TaCo6Ge6 (space group P6/mmm), (10-11) surface, 11.2 Å film / r2SCAN meta-GGA / work function 4.94 eV
Zr4CuC2 (space group Cmcm, #63), neutral B in an interstitial position, supercell size: 28 atoms / MS1 / density of electronic states g(E) within roughly 0.4 eV on either side of the Fermi level 0.567 states/eV per atom
ordered Sn0.375Ge0.625Se0.625Te0.375 (space group Cm, #8), neutral Se-site vacancy (site 4 of 4), supercell size: 32 atoms / DD-RSH-CAM / calculated largest energy gap near the Fermi level 0.623 eV / calculated energy of the lowest unoccupied state relative to the highest occupied state 0.623 eV
Sr3Sn12P2Se13 (space group P1, #1), far configuration / PET-OMat-S (machine-learned potential) (remark: doubtful: the cells may differ in a second way, such as a distortion that only some of them made, so their differences needn't come from the stated change) / pair interaction energy (negative = attractive) 0.035 eV
Mn4Fe2PtNi3(110) slab (space group P4mm, #99), thickness t = 8.1 Å / PET-OMat-S (machine-learned potential) / E_surf 2.01 J m-2
ZrCoZn4 (space group Pmma, #51) / HSE06 hybrid DFT / density of electronic states g(E) within roughly 0.4 eV on either side of the Fermi level 0.338 states/eV per atom
MgHfPt14 (space group P4/mmm, #123), neutral B in an interstitial position, 32-atom host supercell, chemical potentials taken from the elemental phases / MACE-MPA-0 (machine-learned potential) / defect formation energy -0.37 eV
Ca2WO5 (space group C2), (001) surface, 16.1 Å film / DFT (PBEsol) / electron affinity 2.03 eV
delafossite LaCuO2 (space group R-3m), H substituting for O, 1 in 16 / HSE06 hybrid DFT (remark: doubtful) / total spin magnetic moment of the cell 0.250 μ_B / largest atomic spin magnetic moment 0.011 μ_B
wurtzite InSb (space group P63mc), Ir substituting for In, 12.5% Ir / r2SCAN meta-GGA / lattice parameter a 4.572 Å / c-axis length 7.514 Å / average distance from the dopant site to its 4 nearest neighbors 2.550 Å / relative change in mean atomic volume -3.227 %
O1-NiO2, Ga dopant on a Ni site, site fraction 1/9 / DD-r2SCANH / calculated largest energy gap near the Fermi level 1.342 eV / calculated energy of the lowest unoccupied state relative to the highest occupied state 0.000 eV / total spin magnetic moment of the cell 1 μ_B / largest atomic spin magnetic moment 0.174 μ_B
Ti5Te8 (space group C2/m, #12), neutral Te-site vacancy (site 2 of 3), supercell of 26 atoms, under tellurium-rich conditions / mBEEF (remark: doubtful: it includes the strain energy of another functional's geometry) / defect formation energy 2.34 eV
Nb2CrMn(110) slab (space group Fm-3m, #225), thickness t = 6.5 Å / DFT (PBEsol) / density of electronic states g(E) within roughly 0.2 eV on either side of the Fermi level 1.052 states/eV per atom / spin polarization P close to the Fermi level -16.00 % / largest atomic spin magnetic moment 1.730 μ_B
Au3In3BiSb2 (space group P3m1, #156), Hg dopant on an Au site (next to 4 In and 4 Sb), site fraction 1/12 / r2SCAN-L / density of electronic states g(E) within roughly 0.4 eV on either side of the Fermi level 0.411 states/eV per atom
Y4SiSbTe2 (space group P2/m, #10) / HSE06 hybrid DFT / density of electronic states g(E) within roughly 0.4 eV on either side of the Fermi level 0.247 states/eV per atom
Ru2PtNiAl4 (space group P4/mmm, #123) / DFT-LDA / density of electronic states g(E) within roughly 0.4 eV on either side of the Fermi level 0.332 states/eV per atom
scheelite-type BaWO4, Ni dopant on a W site, site fraction 1/8 / r2SCAN+rVV10 / total spin magnetic moment of the cell 4 μ_B / largest atomic spin magnetic moment 1.542 μ_B
Ca4BiTe2I(100) slab (space group I4/mmm, #139), thickness t = 12.7 Å / DFT-LDA (remark: doubtful: it includes the strain energy of another functional's geometry) / E_surf 0.43 J m-2
LaScCo2GeSi (space group Imm2) / r2SCAN meta-GGA / theoretical density 6.045 g/cc / mean nearest-neighbour distance 2.492 Å / lattice parameter a 5.461 Å / b 5.484 Å / c-axis length 14.77 Å / La–neighbour distance averaged over the 8 closest atoms 3.071 Å
ordered In0.75Ga0.125Al0.125P (space group R3m, #160), neutral In-site vacancy (site 2 of 6), supercell size: 48 atoms / r2SCAN meta-GGA / mean outward displacement of first-shell atoms from the defect site -0.218 Å / largest displacement of a host atom 0.262 Å
CsCrI3 (space group Pbcn), Cl substituting for I (site 1 of 2), 1 in 24 / PET-OMat-S (machine-learned potential) (remark: doubtful: a reported test of magnetic order or of stability may not show what is said of it) / substitution energy E_sub -1.05 eV
Ti2VO6(100) slab (space group Pnnm, #58), thickness t = 9.3 Å / PBEsol+DMFT (remark: doubtful: the cells may differ in a second way, such as a distortion that only some of them made, so their differences needn't come from the stated change) / largest screened d-shell local moment in the paramagnetic phase 1.870 μ_B / max. d-shell μ_inst 2.147 μ_B
SrLa5In4 (space group P4/mmm) / r2SCAN+rVV10 / density of electronic states g(E) within roughly 0.4 eV on either side of the Fermi level 0.923 states/eV per atom
Co3Ni(100) slab (space group Pmmn, #59), thickness t = 4.0 Å / r2SCAN meta-GGA (remark: doubtful: it includes the strain energy of another functional's geometry) / E_surf 2.23 J m-2
Fe2Pt2Ni3 (space group C2/m), (100) surface, 8.1 Å film / EAM (force field) / E_surf 2.47 J m-2
YZr3N4 (space group Pm-3m, #221) / v2-sregTM / density of electronic states g(E) within roughly 0.4 eV on either side of the Fermi level 0.298 states/eV per atom
zinc-blende GaN, Mn dopant on a Ga site, site fraction 1/16 / r2SCAN+rVV10 / calculated largest energy gap near the Fermi level 1.075 eV / calculated energy of the lowest unoccupied state relative to the highest occupied state 0.000 eV [expt.: undoped GaN (zincblende, F-43m): band gap 3.3 eV (0 K)]
Sc2InGaN4 (space group R3m), Hg substituting for In, 1 in 4 / DFT (PBEsol) (remark: doubtful: the moment doesn't fit the electron count, so bands are partly filled on this k-mesh) / total spin magnetic moment of the cell 0.881 μ_B / largest atomic spin magnetic moment 0.127 μ_B
Y5InSe4 (space group I4/m), (110) surface, 12.9 Å film / BLYP / density of electronic states g(E) within roughly 0.2 eV on either side of the Fermi level 0.397 states/eV per atom
Mo3S2Se3Te (space group Cm, #8), isolated sheet, layer count 1 / rev-vdW-DF2 / calculated electronic band gap 1.48 eV
BaCu2Al, (10-10) film, about 7 Å thick (on the ordered crystal's own axes), with Ag for the outermost Cu / DFT-LDA / work function 3.51 eV
SrAlSiN3 (space group P2_1, #4), neutral antisite Al on the Sr sublattice, 48-atom host supercell, chemical potentials taken from the elemental phases / PET-OMat-S (machine-learned potential) / defect formation energy 1.64 eV